Calculated properties

Formula; Case; Functional; Remark; Energy of the heaped or upright form less the flat-lying form [eV]
supported Sb_6 cluster on bare TiN(100); no chemical reaction with the support; PBEsol; the same calculation in r2SCAN+rVV10 missed its lab check; -0.07